First-principles data

Formula, Symmetry, System, Method, Remark, Result
diffusion of the Si self-interstitial along the (112)[1-10] symmetric tilt grain boundary in C11b WSi2, -, -, GGA-PBEsol, not checked against measurements, "activation energy for migration along [1-10] 1.67 eV; activation energy for migration along [11-1] 1.20 eV; lowest-direction migration energy relative to bulk 0.77 eV; migration barrier in the easiest direction minus the bulk's, plus the segregation energy -4.21 eV"
TiSi2, No. 70, "V_{Ti}, a shortest, b intermediate, c longest", r²SCAN, this method missed its lab check on diffusion in compounds, "energy barrier for migration in the a direction, E_m 3.83 eV; Q_a (E_f + E_m), stoichiometric crystal at 300 °C 6.44 eV; migration barrier along b 3.83 eV; E_f + E_m for diffusion along [010], stoichiometric crystal at 300 °C 6.44 eV; migration barrier along c 3.83 eV; activation energy for diffusion along c (formation + migration), stoichiometric crystal at 300 °C 6.44 eV"
Nb2N, No. 162, ruthenium diffusing interstitially, HSE06 on r²SCAN geometries, "not checked against measurements; a lower, disordered structure isn't counted; a hybrid on so coarse a k-mesh is unreliable in a metal", migration energy in the (001) plane 0.57 eV
diffusion of the Sc self-interstitial along the coincidence interface of Al3Sc(111) with Ti-terminated TiN(111), -, "matched at 1:4 surface cells, rotated by 0°, TiN strained by -3.4% and -3.4%", GGA-PBEsol, the same calculation in r2SCAN missed its lab check; an idealized interface; a path might leave an antisite behind; may depend on the cell's width, activation energy for migration along [10-1] 0.86 eV; activation energy for migration along [-12-1] 0.86 eV
hexagonal close-packed Ti, -, "diffusion of the Ge_{Ti}-V_{Ti} complex, path: the lowest for long-range travel within one plane", r²SCAN, -, migration barrier 0.98 eV
aluminum vacancy on the aluminum-terminated (110) face of CuAl (C2/m), -, "ideal truncation of the bulk, most favorable termination, lattice angle β = 125°", RPBE, the same calculation in r2SCAN missed its lab check on pure metals' adatoms; a lower form of the defect may exist; this ideal face wouldn't be stable in equilibrium; the path runs obliquely to this direction, "E_m (∥ [1-10]) 0.69 eV; Arrhenius activation energy for diffusion (formation + migration) in direction [1-10], stoichiometric material at 300 °C 0.91 eV; migration energy perpendicular to [1-10] 0.69 eV; total activation energy of diffusion (E_form + E_mig), direction perpendicular to [1-10], stoichiometric crystal at 300 °C 0.91 eV"
Al3V, No. 139, "Vac_{V}, D0₂₂ phase", RPBE, the same calculation in r2SCAN missed its lab check on diffusion in compounds; uses lower magnetic states in which it wasn't relaxed, "migration barrier in the basal plane 3.46 eV; activation energy for diffusion in the basal plane (formation + migration), stoichiometric crystal at 300 °C 4.63 eV"
diffusion of the Rh vacancy in bulk CsCl-type RhAl, -, -, GGA-PBEsol, not checked against measurements, migration energy 3.57 eV
isolated surface vacancy on fcc-Rh(210), -, surface reconstruction not considered, GGA-PBEsol, the same calculation in r2SCAN missed its lab check on pure metals' adatoms; this ideal face wouldn't be stable in equilibrium, E_m (∥ [001]) 1.27 eV; migration energy perpendicular to [001] 1.27 eV
Ta, No. 229, silicon diffusing interstitially, RPBE on r²SCAN geometries, not checked against measurements; activation energies built on it missed their lab check, migration barrier in all three dimensions 0.44 eV
Ta2C, No. 164, molybdenum diffusing interstitially, optB86b-vdW on r²SCAN geometries, not checked against measurements, migration energy in the (001) plane 2.72 eV; upper bound on the 3D migration barrier 3.33 eV; highest saddle-point energy along the Mo diffusion path relative to bulk Mo 9.92 eV
ZrB2, No. 191, "copper diffusion by exchange with a vacancy, substitutional on the Zr site, paired with V_Zr", optB86b-vdW on r²SCAN geometries, not checked against measurements; an upper bound; activation energies built on it missed their lab check, "migration energy in the (001) plane 4.12 eV; highest saddle-point energy for solute jumps, relative to the most stable solute–vacancy pair 0.20 eV"
RhSi, P213, Si on Rh's site paired with one Rh vacancy, r²SCAN, this method missed its lab check on diffusion in compounds; a lower path may exist, "migration barrier 2.75 eV; sum of defect formation energy and migration barrier, stoichiometric crystal at 300 °C 7.74 eV"
cubic Y2O3, -, "hydrogen diffusing interstitially, path: the lowest for long-range travel, charge +1", HSE, not checked against measurements, "migration barrier 0.93 eV; migration volume (positive if pressure raises the barrier) 0.6 Å^3; strain derivative of the migration barrier for biaxial strain in the (001) plane (tensile positive), minimum over orientations -97 meV/%; highest slope of migration energy vs. tensile biaxial strain in the (001) plane among hop orientations 51 meV/%; minimum strain derivative of the migration barrier over orientations, uniaxial stress along [110] (tensile strain positive) -81 meV/%; upper limit over orientations of the slope of hopping barrier versus tensile strain, uniaxial loading along [110] 28 meV/%"
Ir, No. 225, "hafnium diffusion by exchange with a vacancy, substitutional on the Ir site, paired with V_Ir", RPBE on r²SCAN geometries, not checked against measurements, "migration barrier in all three dimensions 2.34 eV; highest saddle-point energy for solute jumps, relative to the most stable solute–vacancy pair 1.55 eV; vacancy–solute binding energy, positive for attraction 0.02 eV"
the Si vacancy on Ni/Si-terminated fluorite NiSi2(331), -, "ideal cut, lowest-energy termination", RPBE, the same calculation in r2SCAN missed its lab check on pure metals' adatoms; this ideal face wouldn't be stable in equilibrium, E_m (∥ [-110]) 0.85 eV; migration energy perpendicular to [-110] 1.49 eV
diffusion of the pair of substitutional As and a vacancy on Si sites in bulk diamond-cubic Si, -, charge state q = 0, DD-PBE0, not checked against measurements, migration energy 1.11 eV
NbN, No. 187, "silicon diffusion by exchange with a vacancy, substitutional on the N site, paired with V_N", RPBE on r²SCAN geometries, not checked against measurements; activation energies built on it missed their lab check, "migration energy in the (001) plane 3.26 eV; upper bound on the 3D migration barrier 5.29 eV; highest saddle-point energy for solute jumps, relative to the most stable solute–vacancy pair 2.15 eV"
Pt2Al3, No. 164, substitutional Pt on the Al sublattice paired with a single Al vacancy, RPBE, the same calculation in r2SCAN missed its lab check on diffusion in compounds; its lowest form is 2 × Al vacancy plus Pt interstitial, "migration barrier in the basal plane 1.14 eV; activation energy for diffusion in the basal plane (formation + migration), stoichiometric crystal at 300 °C 4.80 eV; in-plane (basal) migration barrier E_m (reference: lowest metastable intermediate on the path) 1.00 eV; energy of the saddle point for in-plane (basal) diffusion above the unreconstructed defect configuration 0.91 eV"
RuAl, Pm-3m, "Sn migration by the vacancy mechanism, on Al's site, paired with a vacancy of Al", RPBE on r²SCAN geometries, not checked against measurements; a structure wasn't relaxed in its final electronic state; activation energies built on it missed their lab check, "migration barrier in all three dimensions 3.06 eV; highest saddle-point energy for solute jumps, relative to the most stable solute–vacancy pair 2.99 eV"
4H-SiC, -, "tin diffusing interstitially, path: the lowest for long-range travel within one plane, charge +2", HSE, not checked against measurements, migration barrier 3.78 eV
α-Al2O3, -, "gallium diffusing interstitially, path: the lowest for long-range travel, charge +1", HSE, not checked against measurements, migration barrier 1.84 eV
face-centered cubic Al, -, "diffusion of the Mg_{Al}-V_{Al} complex, path: the lowest for long-range travel", RPBE, -, migration barrier 0.54 eV
diffusion of the Si vacancy in bulk Pnma NiSi, -, -, GGA-PBEsol, the same calculation in r2SCAN missed its lab check, migration energy 0.95 eV
ferroelectric orthorhombic HfO2, -, "nickel diffusing interstitially, path: the lowest for long-range travel along one line, charge +2", r²SCAN, not checked against measurements, migration barrier 2.29 eV; migration volume (positive if pressure raises the barrier) -0.4 Å^3
V2AlC, No. 194, "silicon diffusion by exchange with a vacancy, substitutional on the Al site, paired with V_Al", PBEsol on r²SCAN geometries, not checked against measurements; activation energies built on it missed their lab check, "migration energy in the (001) plane 0.85 eV; highest saddle-point energy for solute jumps, relative to the most stable solute–vacancy pair 0.69 eV"
CuAl2, I4/mcm, Al vacancy, r²SCAN, this method missed its lab check on diffusion in compounds, "migration barrier in the basal plane 0.57 eV; activation energy for diffusion in the basal plane (formation + migration), stoichiometric crystal at 300 °C 1.79 eV; migration barrier along c 0.57 eV; activation energy for diffusion along c (formation + migration), stoichiometric crystal at 300 °C 1.79 eV"
CoSi2, No. 225, "lithium diffusion by exchange with a vacancy, substitutional on the Si site, paired with V_Si", PBEsol on r²SCAN geometries, not checked against measurements; an upper bound; a lower path may be missing; activation energies built on it missed their lab check, "migration barrier in all three dimensions 1.57 eV; highest saddle-point energy for solute jumps, relative to the most stable solute–vacancy pair 1.00 eV"
Pt adatom on Al/Pt-terminated fluorite PtAl2(110), -, surface reconstruction not considered, r²SCAN, this method missed its lab check on pure metals' adatoms; this ideal face wouldn't be stable in equilibrium, E_m (∥ [-110]) 2.23 eV; migration energy perpendicular to [-110] 2.69 eV
A-type La2O3, -, "diffusion of the Sn_{La}-V_{La} complex, path: the lowest for long-range travel within one plane, charge -2", r²SCAN, not checked against measurements, migration barrier 1.48 eV
W2C, No. 162, silicon diffusing interstitially, RPBE on r²SCAN geometries, not checked against measurements, migration energy in the (001) plane 1.18 eV; migration barrier in all three dimensions 2.11 eV; highest saddle-point energy along the Si diffusion path relative to bulk Si 5.20 eV
TiN, No. 225, ruthenium diffusing interstitially, PBEsol on r²SCAN geometries, not checked against measurements, migration barrier in all three dimensions 0.71 eV; highest saddle-point energy along the Ru diffusion path relative to bulk Ru 10.36 eV